DFT results

compound & symmetry & case & theory & result \\
\hline
Ca2CrVO7 & Cm & (20-1) surface, ending in O over 2 O, from the bulk band edges & HSE06 hybrid DFT & ionization energy 6.88 eV \\
chalcopyrite silver aluminum selenide & I-42d, No. 122 & Ag diffusing interstitially, ion charge: 1, path: the easiest & HSE06 on a learned potential's paths & E_mig 0.03 eV \\
YFe6Ga6 & Immm & (101) surface, ending in Ga over Ga and 4 Fe and, on the other side, ending in YFe2Ga2 over Ga & r2SCAN meta-GGA & surface energy γ̄ (mean of top and bottom surfaces) 1.65 J/m^2; tensile surface stress averaged over both faces and all in-plane directions 0.5 N/m \\
(011)-oriented Ni2MgCa2 surface & Immm, No. 71 & top layer a half layer of Mg, then CaNi & r2SCAN meta-GGA & electron work function 3.18 eV \\